We ran r2SCAN+rVV10 on rescaled r2SCAN geometries on an Ar_i center in Ti2N (dititanium nitride) [P4_2/mnm] (argon pressure of 1 bar, provided no compound is formed) (remark: not checked against measurements) and found that its common logarithm of the equilibrium Ar-to-host atom ratio in solid solution at 100 °C is -113.4, its common logarithm of the equilibrium Ar-to-host atom ratio in solid solution at 400 °C is -65.9 and its common logarithm of the equilibrium Ar-to-host atom ratio in solid solution at 800 °C is -43.8.